Calculated properties

Ru(0001), with a quarter layer of O in hcp hollows (2×2), reaction [C4H9S]* + MoO2Cl2 → Cl* + [C4H9S]MoO2Cl at a full inhibitor layer of butanethiol (bound by BuSH → C4H9S* + ½ H2; 5.7 per nm²), 1.76 nm² cell, gas at 10 Pa; transition-state theory on rev-vdW-DF2//r2SCAN+rVV10 (remark: not checked against measurements; from a constrained structure, not a true saddle; the top may be a constrained point on the way into the layer; with estimated vibrations); Arrhenius activation energy referenced to the adsorbed state at 400 °C: 2.60 eV; log10 of the rate constant from the adsorbed state in s⁻¹ at 400 °C: -6.6; log10(k_−1/s⁻¹) for the reverse step at 400 °C: 6.1; base-10 logarithm of the reactive sticking coefficient, 400 °C: -20.4
bare TiN(100), reaction [C6H6N]* + AlHMe2 → Me* + [C6H6N]AlHMe* (AlHMe2 = hydridodimethylaluminium) at a full inhibitor layer of aniline (bound by aniline → C6H6N* + ½ H2; 4.5 per nm²), less one molecule per cell,, 1.78 nm² cell, gas at 10 Pa; transition-state theory on rev-vdW-DF2//r2SCAN+rVV10 (remark: not checked against measurements; a lower path may exist; from a constrained structure, not a true saddle; its electronic state is in doubt; the top may be a constrained point on the way into the layer; the top of the way in, as none of the reaction's own was located; with estimated vibrations); Arrhenius activation energy referenced to the adsorbed state at 250 °C: 1.67 eV; log10 of the rate constant from the adsorbed state in s⁻¹ at 250 °C: 0.0; log10(r$_{fwd}$ / s⁻¹) per site at 250 °C, reverse reaction neglected: -0.1